compound & space group & case & functional & average volume per atom [Å3/atom] \\
\hline
Ho5Eu3Rh2Cd2 & F-43m, cubic & - & PBE+U & 28.2 \\
Cs2NiTeO6 & P-3m1, trigonal & at 16 GPa & PBEsol & 13.9 \\
Hf3Ta3Si4 & Amm2, orthorhombic & - & r²SCAN & 16.7 \\
W2NiPt & Pmmm, orthorhombic & - & MACE-MPA-0 (machine-learned potential) & 14.5 \\
LaAu2ZnIn & P4/nmm & - & r²SCAN & 22.7 \\
Mg2Hf2Zr & I4/mmm, tetragonal & - & PBEsol & 21.8 \\
ordered Mg0.8Zn0.2S0.2Se0.8 & P1, triclinic & -3% uniaxial strain along [001] & PBEsol & 24.4 \\
elpasolite Cs2AgBiBr6 & - & +2.4% biaxial strain in the (001) plane & PET-OMat-S (machine-learned potential) & 38.8 \\
Cd5HgO6 & C2/m, monoclinic & +1.6% biaxial strain in the (001) plane & SevenNet-0 (machine-learned potential) & 14.1 \\
Y3CuSe6 & P-1, triclinic & +3% uniaxial strain along [001] & HSE06 & 25.5 \\
Zn4O3Te & I-42m, tetragonal & - & HSE06 & 15.1 \\
Ta4W5 & P-3m1 & - & optB88-vdW & 16.8 \\